DFT results

crystal, space group, system, method, remark, result
Ta4WTi2C7, Cm, -2.4% biaxial strain in the (001) plane, GGA-PBE, "doubtful: the average over energy may be far from the value at the Fermi level itself, and can even change the other way", mean density of states in a window of roughly ±0.4 eV centred on E_F 0.321 states/eV per atom
C2 Ni6 Sc1 Te2, "Pm, #6", "biaxial ε_∥ = -1.2%, (100) plane", GGA-PBEsol, -, mean density of states in a window of roughly ±0.4 eV centred on E_F 0.556 states/eV per atom; energy relative to the unstrained structure 1.663 meV per atom; average in-plane stress (tensile positive) -1.585 GPa
VS, Cmcm, -, LDA, -, mean density of states in a window of roughly ±0.4 eV centred on E_F 0.731 states/eV per atom
Mn1 Ni1, "P4/mmm, #123", uniaxial strain ε = +1.5% along [001], GGA-PBEsol, doubtful, mean density of states in a window of roughly ±0.4 eV centred on E_F 0.954 states/eV per atom
ReAl6, Cmcm, +0.8% uniaxial strain along [100], GGA-PBEsol, -, mean density of states in a window of roughly ±0.4 eV centred on E_F 0.245 states/eV per atom
Au1 In1 O1, "Cmme, #67", -, PBE+U+D3(BJ), -, mean density of states in a window of roughly ±0.4 eV centred on E_F 0.132 states/eV per atom
Si6Ge5Sn, P3m1, -, GGA-PBEsol, -, mean density of states in a window of roughly ±0.4 eV centred on E_F 0.081 states/eV per atom
Nb2WVS8, P3m1, -, PBE+D3(BJ), -, mean density of states in a window of roughly ±0.4 eV centred on E_F 0.472 states/eV per atom; spin polarization near E_F -10.49 %; largest atomic spin magnetic moment 0.810 Bohr magnetons
Pb3ZrNb2O9, Cmm2, -, GGA-PBE, -, mean density of states in a window of roughly ±0.4 eV centred on E_F 0.287 states/eV per atom
Bi2 Pt3 Se2, "I2_13, #199", -, RPBE, -, mean density of states in a window of roughly ±0.4 eV centred on E_F 0.275 states/eV per atom
NbMo2TaS8, P-6m2, at 4 GPa, r2SCAN+D3(BJ), doubtful, mean density of states in a window of roughly ±0.4 eV centred on E_F 0.331 states/eV per atom
Cu1 Mg1 O2, "Amm2, #38", -, GGA-PBEsol, -, mean density of states in a window of roughly ±0.4 eV centred on E_F 0.298 states/eV per atom; maximum phonon frequency at Γ (simulation cell) 565.4 cm-1
C8 Mo3 Si5, "P3m1, #156", -, LDA, -, mean density of states in a window of roughly ±0.4 eV centred on E_F 0.395 states/eV per atom
pyrite-type NiS2, Pa-3, +1% biaxial strain in the (001) plane, LDA, -, mean density of states in a window of roughly ±0.4 eV centred on E_F 0.687 states/eV per atom; energy relative to the unstrained structure 1.711 meV per atom; average in-plane stress (tensile positive) 1.997 GPa
Ni2 Pd1 Si8 Ti1, "Cmmm, #65", -, GGA-PBEsol, -, mean density of states in a window of roughly ±0.4 eV centred on E_F 0.428 states/eV per atom
CoSe2 (cobalt diselenide), "Pa-3, #205", lattice fixed to that of CoTe2, LDA, -, mean density of states in a window of roughly ±0.4 eV centred on E_F 0.722 states/eV per atom; spin polarization near E_F 2.79 %; largest atomic spin magnetic moment 0.932 Bohr magnetons